Simulation summary

crystal	symmetry	theory	result
ruarsite (AsRuS)	-	a photodiode's simulation (drift-diffusion, with HSE06's gap and AMSET on r2SCAN's bands)	bandwidth-efficiency product 0.00 GHz; quantum efficiency at a wavelength of 670 nm 0.00 %
cubic O2Sn	Pa-3	a photodiode's simulation (drift-diffusion, with HSE06's gap and AMSET on r2SCAN's bands)	bandwidth-efficiency product 0.00 GHz
Ba3O4Zn	R-3c	a photodiode's simulation (drift-diffusion, with HSE06's gap and AMSET on r2SCAN's bands)	bandwidth-efficiency product 0.00 GHz; quantum efficiency at a wavelength of 355 nm 0.00 %
RbAgZrS3	P21/m	a photodiode's simulation (drift-diffusion, with HSE06's gap and carriers and r2SCAN+rVV10's spectrum)	bandwidth-efficiency product 0.00 GHz; quantum efficiency at a wavelength of 980 nm 0.00 %
MgB9N	R-3m	a photodiode's simulation (drift-diffusion, with HSE06's gap and AMSET on r2SCAN's bands)	bandwidth-efficiency product 0.00 GHz; quantum efficiency at a wavelength of 580 nm 0.00 %
In3S6Sc	R3	a photodiode's simulation (drift-diffusion, with HSE06's gap and AMSET on r2SCAN's bands)	bandwidth-efficiency product 0.00 GHz; quantum efficiency at a wavelength of 580 nm 0.00 %
beta-Ca2O4Si	-	a photodiode's simulation (drift-diffusion, with HSE06's gap and AMSET on r2SCAN's bands)	bandwidth-efficiency product 0.00 GHz; quantum efficiency at a wavelength of 193 nm 0.00 %
Si-I	-	a photodiode's simulation (drift-diffusion, with HSE06's gap and carriers and r2SCAN's spectrum)	bandwidth-efficiency product 0.00 GHz